[LAK + Landauer transport] interstitial oxygen at an asymmetric 70° grain boundary in hexagonal close-packed ruthenium, boundary planes (10 -6 -4 1)/(8 -6 -2 -9), rank 115 among 137 sites, lowest MLIP energy first, solute density 0.99 nm⁻² (remark: the same calculation in r2SCAN missed its lab check on pure metals' clean boundaries): Δγ_GB (specific resistance change from the clean GB) = 0.071 fΩ m², specific resistance = 0.836 fΩ m², mean reflection coefficient for electrons arriving from the (10 -6 -4 1) grain = 54.1 %, mean reflection coefficient for electrons arriving from the (8 -6 -2 -9) grain = 59.6 %, conductance per area from the Landauer formula = 0.6809 ×10¹⁵ S/m²